Formula, Space group, System, Functional, net magnetization [Bohr magnetons per atom]
SbFeO2F2, "C2/c, No. 15", "+2% (100) biaxial strain, out-of-plane dimension fixed", r2SCAN meta-GGA, 0.00
CoGe, "Pm-3m, No. 221", -, DFT-LDA, 0.24